PBEsol run on tetragonal perovskite monostrontium ruthenate (space group I4/mcm, #140), +1% uniaxial strain along [001] finished: net magnetic moment μ = 0.33 μB per atom; vs measured: unstrained SrRuO3 (orthorhombic): saturation moment per atom = 0.28 μB (low temperature)
HSE06 run on Mn2Ge (space group P63/mmc), -1% biaxial strain in the (0001) plane finished: net magnetic moment μ = 2.75 μB per atom
r2SCAN run on Eu2FeH6 (space group Fm-3m), +0.5% biaxial strain in the (001) plane finished: net magnetic moment μ = 1.56 μB per atom
LDA run on PtNO2F6 (space group Cmmm), at 1 GPa finished: net magnetic moment μ = 0.10 μB per atom
PBEsol run on triclinic Mn3HgTe4 (space group P1, #1), +3% uniaxial strain along [010], other dimensions held finished: net magnetic moment μ = 0.00 μB per atom
r²SCAN-L run on cubic trichromium silicide (space group Fm-3m, #225), +1.6% uniaxial strain along [001] (remark: doubtful) finished: net magnetic moment μ = 0.50 μB per atom
MGGAC run on tetragonal Ti3RhMnCo (space group I4/mmm, #139) finished: net magnetic moment μ = 0.17 μB per atom
BEEF-vdW run on Cu4Fe2SiGeS8 (space group Pm) finished: net magnetic moment μ = 0.50 μB per atom
rVV10 run on monoclinic CoPt2Cu (space group C2/m, #12) finished: net magnetic moment μ = 0.55 μB per atom
PBEsol run on Sc2CoPd (space group P4/mmm) finished: net magnetic moment μ = 0.13 μB per atom
HSE06 run on Mn4Fe2GeSi (space group P-4m2), at 4 GPa (remark: doubtful: it relaxed to a cell whose proportions differ from the given one's by over 8%) finished: net magnetic moment μ = 2.70 μB per atom
r²SCAN+SOC run on D03 triiron aluminide, +1% biaxial strain in the (001) plane finished: net magnetic moment μ = 1.85 μB per atom; vs measured: unstrained Fe3Al (Fm-3m): saturation moment per atom = 1.3 μB
rev-vdW-DF2 run on orthorhombic TiFe2Co2Au (space group Imm2, #44), +2% biaxial strain in the (001) plane (remark: doubtful) finished: net magnetic moment μ = 1.08 μB per atom
LDA run on tetragonal Y3Co2Zn (space group P4/mmm, #123) finished: net magnetic moment μ = 0.00 μB per atom
HSEsol run on rhombohedral RbCrF6 (space group R-3, #148) finished: net magnetic moment μ = 0.12 μB per atom
PBEsol run on orthorhombic Ta6V2CrCo3 (space group Immm, #71) finished: net magnetic moment μ = 0.13 μB per atom
WC run on triclinic copper(II) metavanadate (space group P-1, #2) finished: net magnetic moment μ = 0.11 μB per atom
HSE06 run on AgCuAsO4 (space group I-4), +4.5% shear strain between [100] and [001] finished: net magnetic moment μ = 0.14 μB per atom
PBEsol+SOC run on rhombohedral VPbO2 (space group R-3m, #166), -2% uniaxial strain along [11-20] finished: net magnetic moment μ = 0.44 μB per atom
PBEsol+SOC run on tetragonal Sr2CoO2Cl2 (space group I4/mmm, #139) finished: net magnetic moment μ = 0.34 μB per atom
HSE06 run on monoclinic Ca3FeCu2O6 (space group C2/m, #12) finished: net magnetic moment μ = 0.33 μB per atom
r²SCAN+rVV10 run on cubic Ca2ZrFeO6 (space group Fm-3m, #225) (remark: doubtful: the run may have ended in a false, metastable or unconverged electronic or spin state) finished: net magnetic moment μ = 0.20 μB per atom
PBEsol+SOC run on orthorhombic MnCoNi4 (space group Pmm2, #25) finished: net magnetic moment μ = 1.22 μB per atom
r2SCAN run on rhombohedral CuSnCl6 (space group R-3, #148) finished: net magnetic moment μ = 0.12 μB per atom